Si (No. 227) (sheared along [1-10] on (111), cell otherwise free to relax) was studied in GGA-PBEsol, where its true shear stress (at 1.4% shear strain) equals 0.75 GPa, its true shear stress (at 3.5% shear strain) equals 1.86 GPa, its true shear stress (at 7% shear strain) equals 3.59 GPa, its true shear stress (at 10.5% shear strain) equals 5.03 GPa, its true shear stress (at 14% shear strain) equals 6.08 GPa and its true shear stress (at 17.5% shear strain) equals 6.93 GPa.

Within GGA-PBEsol, an ordered substitutional alloy with Sc occupying 1/2 of the Al sites in AlN (No. 186) (wurtzite, charge-neutral AlScN2 cell, space group P3m1, Sc occupying entire (0001) planes, (10-10)[-12-10] shear with all other stress components relaxed) is found to have a true shear stress (at 14.9% shear strain) of 6.58 GPa, a true shear stress (at 15.8% shear strain) of 3.97 GPa and a true shear stress (at 17.5% shear strain) of 3.94 GPa.